Calculated properties

Compound, Case, Functional, Remark, Quadrupole coupling C_Q of ¹⁷O [MHz]
amorphous InGaZnO4, "O atom (bonded to 1 In and 2 Ga; to 1 In, 2 Ga and 1 Zn without the defect; 2.83 Å from the defect) at an O vacancy (charge +2; the missing O was bonded to 1 In, 1 Ga and 2 Zn; nearest metals Zn at 2.2 Å, Zn at 2.4 Å, In at 2.4 Å, Ga at 3.0 Å and In at 3.6 Å)", HSE06 on r²SCAN geometries, such values missed their lab check; a learned potential made the glass; includes a lasting rearrangement of the glass, 5.34